Compound  Space group  System  Theory  Remark  Vertical photoionization energy (electron release from charge -1) [eV]
hafnium zirconate (HfZrO4)  Pc, #7  tantalum substituting for hafnium, net spin 1 μB at charge 0 and 2 μB at charge -1  HSE  such energies were too low in their lab check  1.37